Calculations on Ba3Cu2Au2 (Immm) with GGA-PBE yield a V/N of 31.6 Å3/atom.
With GGA-PBE, we obtain for ScAsTe (Cmcm) a V/N of 26.5 Å3/atom.